Crystal, Symmetry, Method, Remark, Effective mass of electrons [m_0]
tetragonal ordered Rb₀.₅K₁.₅O, #115, DFT-PBEsol, -, 0.37
rhombohedral Bi₃SbSe₂Te₄, #160, vdW-DF3-opt1, -, 0.13
orthorhombic CuGaC₄P₂N₂, #35, DFT-r2SCAN, doubtful, 1.62
rhombohedral gadolinium gallium oxide Gd₃GaO₆, #146, AM05+U+SOC, -, 0.42
rhombohedral BaBiAsB₂O₇, #146, DFT (LDA), -, 0.71
NaLi2V3O6, Cm, r2SCAN+rVV10, doubtful, 1.22
orthorhombic Zn₂Cd₂SSeTe₂, #42, DFT-PBEsol, -, 0.07
rhombohedral CaAl₄As₄Se, #160, DFT-PBEsol, -, 0.12
LiTiPtGa, F-43m, DFT-HSE06, -, 3.73
tetragonal AgAlSiS₄, #82, r2SCAN+D4, -, 0.44
cubic sodium molybdenum aluminum fluoride NaMoAl₂F₆, #225, DFT-r2SCAN, -, 0.49
rhombohedral calcium tin selenide CaSnSe₂, #166, DFT-PBEsol, -, 0.19
BaMgLa2O5, Immm, DFT-PBEsol, -, 0.81
monoclinic AlGa₃CO₄, #9, DFT-r2SCAN, -, 0.32
PbSnSSe, R3m, DFT-HSE06, doubtful: the gap is so narrow that the bands may be inverted, 0.12
RbScC2S6, R-3, r2SCAN+D3(BJ)-ATM, doubtful, 0.77
tetragonal beryllium gold gallium selenide Be₂AuGaSe₄, #121, DFT-r2SCAN, -, 0.16
CsRbK2Au2Bi2, Pm, mBEEF, -, 0.27
rhombohedral ordered Sn₀.₂Ge₀.₁Si₀.₇, #160, DFT-HSE06, -, 0.28
GaAl3P3Sb, R3m, DFT (LDA), -, 0.22
rhombohedral barium magnesium telluride BaMgTe₂, #160, PBEsol+D3(BJ), -, 0.65
monoclinic barium strontium calcium sulfide BaSrCa₂S₈, #3, r2SCAN+rVV10, -, 0.69
tetragonal NaCu₂PSe₄, #121, r2SCAN+D4+SOC, -, 0.19
rhombohedral potassium bismuth selenide KBiSe₂, #160, TASK, -, 0.26
tetragonal Ga₂BP₃, #119, AM05, -, 0.33
rhombohedral zinc gallium oxide Zn₂Ga₂O₅, #160, HSE12, -, 0.27
orthorhombic strontium magnesium zinc fluoride SrMgZn₂F₈, #65, DFT-PBEsol, -, 0.51
Rb2SbF5, Cmcm, DFT-r2SCAN, -, 1.06
TaBiV2O10, Amm2, LDA+U, -, 1.59
monoclinic In₂Al₄As₃PSb₂, #5, DFT-PBEsol, -, 0.07
orthorhombic ordered Cs₀.₅Rb₀.₅O, #44, DFT (LDA), -, 0.57
cubic strontium scandium niobium oxide Sr₂ScNbO₆, #225, DFT-PBEsol, -, 0.57